## hydrogen-occupied oxygen vacancy (one H) in amorphous InGaZnO4, charge +1, with H bonded to In at 1.78 Å, In at 2.03 Å, and 2.47 Å from the nearest O
r2SCAN results
remark: a learned potential made the glass; this method's wavenumbers just missed their lab check
highest harmonic wavenumber of H: 1691 cm-1
Bader charge of H: -0.45 e